Q: What does DFT-r2SCAN give for antipolar orthorhombic Pbca HfO₂ (coherent with the (001) plane of the polar phase at +1% biaxial strain, in its own most stable orientation) (remark: not checked against measurements)?
A: The energy above the polar Pca2_1 film is -17.4 meV per formula unit.

Q: What does DFT-r2SCAN give for monoclinic (P21/c) HfO2 with Ca on 3.12% of the cation sites and compensating vacancies on 1.56% of the O sites (clamped to the polar phase's (001) plane at -2% biaxial strain, in its own lowest orientation, one quasi-random Hf31CaO63 cell) (remark: not checked against measurements)?
A: The energy above the polar Pca2_1 film is -42.7 meV per formula unit.